Simulation summary

Within DFT (r2SCAN), Y20InSi11 in Amm2, #38 is found to have a bulk modulus of 73 GPa.

Within DFT (r2SCAN), Ce3GeO8 in I-42m, #121 is found to have a bulk modulus of 166 GPa.

ScPt2In7 in I4/mmm, #139 was studied in DFT (r2SCAN), where its bulk modulus equals 87 GPa.

Within DFT (r2SCAN), Y4Ni2C5 in Pmm2, #25 is found to have a bulk modulus of 139 GPa.